Task: estimate the SevenNet-l3i5 (machine-learned potential) result for InSeO₃F in No. 11.
Answer: frequency of the lowest Γ-point optical mode (negative values denote imaginary frequencies) 55.81 cm^-1

Task: estimate the B3PW91 result for CdHg₃ZnSe₅ in No. 44 (at 4 gigapascals).
Answer: calculated minimum direct band gap 0.903 eV

Task: estimate the DFT (LDA) result for tungsten diarsenide in No. 12 (biaxially strained by +1.2% in the (010) plane).
Answer: electronic DOS in a window of about ±0.2 eV centered on the Fermi energy 0.417 states/eV per atom

Q: What does DFT-HSE06 give for Ir₂BiSbP₂ in No. 4?
A: The calculated band-gap energy is 0.97 eV.

Q: What does DFT-r2SCAN give for Mg4ZnSSe4 in R3m?
A: The reciprocal of the direction-averaged inverse hole effective mass is 0.522 m_e.

Q: What does DFT-r2SCAN give for Sb₃O₄Br in No. 123?
A: The density is 6.367 g cm⁻³, the average nearest-neighbor distance is 2.350 Å, the a-axis length is 3.812 Å, the unit-cell parameter c is 9.140 Å and the mean first-shell distance at the Sb site is 2.285 Å.

Task: estimate the DFT-PBEsol result for ZrPtSi in No. 216.
Answer: formation energy -1.06 eV per atom

Task: estimate the rMS-RPBEl result for Ba₂As in No. 139.
Answer: formation energy -0.87 eV per atom

Q: What does MACE-MPA-0 (machine-learned potential) give for Ta₂Mo₃C₂N₃ in No. 187?
A: The Hill-averaged shear modulus GH is 130.1 GPa, the VRH-averaged elastic modulus E is 350.4 GPa, the elastic stiffness c11 is 566.4 GPa, the elastic stiffness c12 is 273.7 GPa, the elastic stiffness c13 is 264.7 GPa and the elastic stiffness c33 is 712.0 GPa.

Q: What does DFT-PBEsol give for RuCuAl₄ in No. 124 (remark: without LO-TO splitting)?
A: The highest-frequency Γ mode without LO–TO splitting is 387 cm^-1.

Q: What does r2SCAN+rVV10 give for Fe₂CoPd₃ in No. 10?
A: The electronic DOS in a window of about ±0.2 eV centered on the Fermi energy is 0.590 states/eV per atom, the spin polarization near EF is -59.82 % and the maximum spin magnetic moment on a single atom is 3.318 μ_B.

Q: What does DFT-PBEsol give for AuCuIn₂Te₄ in No. 121?
A: The Hill-averaged shear modulus GH is 17.89 GPa, the VRH-averaged elastic modulus E is 48.01 GPa, the elastic stiffness c11 is 65.07 GPa, the elastic stiffness c12 is 43.66 GPa, the elastic stiffness c13 is 43.31 GPa and the elastic stiffness c33 is 65.33 GPa.

Q: What does DFT-HSE06 give for Ba₃BSbO₃ in No. 194?
A: The calculated minimum direct band gap is 2.452 eV.

Q: What does DFT-HSE06 give for γ-caesium tin bromide?
A: The formation energy is -1.34 eV per atom.

Task: estimate the DFT-r2SCAN result for BaLiP in No. 194.
Answer: highest Γ-point phonon frequency of the simulation cell 355.6 cm^-1

Task: estimate the DFT-HSE06 result for Pd4TeSe7 in P3m1.
Answer: calculated band-gap energy 0.00 eV